DFT results

compound	case	method	remark	result
substrate-free alpha-Ga<sub>2</sub>O<sub>3</sub> film (R-3c corundum) with (11-20) orientation and 2 layers of cations	bare slab, Miller indices for a 5.0 × 5.0 × 13.4 Å cell	PBEsol on r2SCAN+rVV10 geometries	not checked against measurements	energy of the crystal that it was cut from relative to the bulk β (C2/m) phase 24.7 meV per cation
silicon-I	Cr<sub>i</sub>–B<sub>Si</sub> complex, charge 0, spin 5/2, about C3v symmetry, nucleus: B with 4 Si at 2.07 to 2.17 Å and 1 Cr at 2.25 Å, part of the defect, 2.25 Å from the atom with the most spin	HSE06 hybrid DFT	-	quadrupole coupling eQVzz/h of ¹¹B -0.64 MHz; field-gradient asymmetry η 0.00; net spin on the atom (in its Voronoi cell) 0.065 electrons; net s spin on the atom (in its PAW sphere) -0.006 electrons; net p spin on the atom (in its PAW sphere) 0.012 electrons